Formula  System  Theory  Remark  Axial ¹⁸³W hyperfine coupling b (A∥ = a + 2b) [MHz]
monoclinic hafnium dioxide  W_Hf-La_Hf associate, charge 0, spin 1/2, about C1 symmetry, nucleus: W with 7 O at 1.92 to 2.23 Å, part of the defect and with the most spin  DD-PBE0 on HSE06 geometries  transition-metal guests' couplings missed their lab check; the orbital term is left out, and may be large; the isotropic part lacks core polarization  33.5